DFT results

compound; symmetry; system; theory; result
Sr17MnCu18P18; P3m1; -; r²SCAN; volume per atom 20.5 A^3/atom
Cd₂UO₅; #15; (1 0 0) face; r²SCAN; ionization potential 6.35 eV
Tm₂SnTe; #141; (0 0 1) face; r²SCAN; r2SCAN energy change on adsorption of H₂ without dissociation -0.25 eV
Co₃Ga₂Ge; #65; -; r²SCAN; "largest local moment 0.76 Bohr magnetons; spontaneous magnetization 0.32 T; absolute DOS spin polarization at EF 24 %; energy of the lowest non-ferromagnetic order relative to the ferromagnetic state 18 meV per magnetic atom"